Simulation summary

HSE06 hybrid DFT run on GeLaRu (space group P4/nmm), (100) facet, t_film = 4.3 Å finished: density of electronic states g(E) within roughly 0.2 eV on either side of the Fermi level = 0.893 states/eV per atom
r2SCAN meta-GGA run on Cu5NiPt4 (space group C2/m), (110) facet, t_film = 10.9 Å finished: density of electronic states g(E) within roughly 0.2 eV on either side of the Fermi level = 0.613 states/eV per atom, spin polarization near EF = -27.88 %, maximum site-projected spin moment = 0.922 μ_B
HSE06 hybrid DFT run on Ru3Ti5 (space group P4/mmm), (110) facet, t_film = 6.5 Å finished: density of electronic states g(E) within roughly 0.2 eV on either side of the Fermi level = 0.521 states/eV per atom
DFT-LDA run on Ir3Rh, (0001) surface slab, thickness: approx. 11 Å finished: density of electronic states g(E) within roughly 0.2 eV on either side of the Fermi level = 1.341 states/eV per atom
r2SCAN meta-GGA run on Al5Ga (space group P-3m1) finished: density of electronic states g(E) within roughly 0.2 eV on either side of the Fermi level = 0.369 states/eV per atom
DFT (PBEsol) run on LaAuCu2 (space group R3m), (11-20) surface, 6.4 Å film finished: density of electronic states g(E) within roughly 0.2 eV on either side of the Fermi level = 0.498 states/eV per atom
MS0 run on Hf3Se2 (space group I4/mmm) finished: density of electronic states g(E) within roughly 0.2 eV on either side of the Fermi level = 0.303 states/eV per atom
optPBE-vdW run on Fe2Co3 (space group R-3m) (remark: not the ground state) finished: density of electronic states g(E) within roughly 0.2 eV on either side of the Fermi level = 1.357 states/eV per atom, spin polarization near EF = -12.73 %, maximum site-projected spin moment = 1.842 μ_B
r²SCAN+SOC run on Mo4Ta4W3 (space group C2/m), (110) facet, t_film = 4.4 Å finished: density of electronic states g(E) within roughly 0.2 eV on either side of the Fermi level = 1.023 states/eV per atom
HISS run on BaPt2GeBi (space group P21/m) finished: density of electronic states g(E) within roughly 0.2 eV on either side of the Fermi level = 0.271 states/eV per atom
r2SCAN meta-GGA run on AuIn8 (space group I4/mmm), (100) facet, t_film = 4.9 Å (remark: doubtful) finished: density of electronic states g(E) within roughly 0.2 eV on either side of the Fermi level = 0.708 states/eV per atom
TM run on L12-ordered AgCu3, (111) facet, t_film = 4.3 Å finished: density of electronic states g(E) within roughly 0.2 eV on either side of the Fermi level = 0.299 states/eV per atom